Computed values

Calculations on Cd2TeSe in P-4m2 with r2SCAN yield an energy of mixing from CdTe and CdSe in the F-43m structure of 14.64 meV/atom.
Calculations on ordered CdTe0.25Se0.75 in P-43m with vdW-DF-cx yield an energy of mixing from CdTe and CdSe in the F-43m structure of 11.12 meV/atom.